[DFT (r2SCAN)] Hf3AgN (Cmcm): volume per atom = 17 Å3/atom